DFT results

Q: What does DFT-r2SCAN give for HgZnSeTe (space group P3m1)?
A: The atomic volume is 29.1 Å^3/atom.

Q: What does DFT-PBEsol give for Hf2Mn3Re (space group R-3m)?
A: The near-Fermi-level density of states (DOS, window half-width ≈ 0.2 eV) is 0.838 states/eV per atom, the spin polarization near the Fermi level is 29.89 %, the Voigt–Reuss–Hill shear modulus is 83.96 GPa, the polycrystalline Young's modulus (Hill) is 223.1 GPa, the single-crystal elastic constant C11 is 326.6 GPa and the single-crystal elastic constant C12 is 139.8 GPa.

Q: What does PBEsol+SOC give for Mn2O3 (manganese(III) oxide) (space group R-3)?
A: The magnetic moment is 1.59 Bohr magnetons per atom.

Q: What does MS2 give for Cs4CrS4 (space group I-42m)?
A: The largest atomic spin magnetic moment is 1.763 Bohr magnetons.

Q: What does DFT-r2SCAN give for Ga6IrSeTe (space group P-62c)?
A: The atomic volume is 20.2 Å^3/atom.

Q: What does SevenNet-0 (machine-learned potential) give for Al3Co3MoTa (space group Pmm2)?
A: The atomic volume is 13.7 Å^3/atom.

Task: estimate the DFT-PBEsol result for Al2CdMn (space group I4/mmm).
Answer: magnetic moment 0.00 Bohr magnetons per atom

Q: What does MACE-MPA-0 (machine-learned potential) give for ZnNi3S4 (space group P-43m)?
A: The Voigt–Reuss–Hill shear modulus is 13.89 GPa, the polycrystalline Young's modulus (Hill) is 37.20 GPa, the single-crystal elastic constant C11 is 61.60 GPa, the single-crystal elastic constant C12 is 26.77 GPa, the single-crystal elastic constant C44 is 11.94 GPa and the Hill-averaged Poisson ratio is 0.339.

Q: What does rMS-RPBEl give for Cr3Si-type trimolybdenum silicide (+3% biaxial strain in the (001) plane)?
A: The R(589 nm) is 59.91 %, the n at 589 nm is 4.450, the absorption index k at 589 nm is 3.834, the n at 193 nm is 1.657 and the absorption index k at 193 nm is 2.817.

Task: estimate the DFT-r2SCAN result for MoN2Ta3 (space group P3m1).
Answer: formation energy from the elements -0.70 eV atom⁻¹

Task: estimate the DFT-PBEsol result for Al4Co8Nb3W (space group Pm-3m).
Answer: mass density 8.539 g/cc, average nearest-neighbor distance ⟨dNN⟩ 2.526 Å, lattice parameter a 5.873 Å and mean bond length between the W site and its 8 nearest neighbours 2.509 Å

Task: estimate the DFT-HSE06 result for Br2Li4O (space group I4/mmm) (-1% biaxial strain in the (110) plane).
Answer: calculated Eg^dir 6.290 eV and hole effective mass (harmonic mean over directions) 1.763 m_e